First-principles data

Task: estimate the HSE result for ZrZn2 in P-62m.
Answer: E_form -0.3 eV/atom
When ZrZn2 (Fd-3m) is measured, the formation enthalpy is -148 kJ/mol (298 K).

Q: What does r²SCAN give for AgHg2BTe4 in I-4?
A: The E_form is 0.0 eV/atom.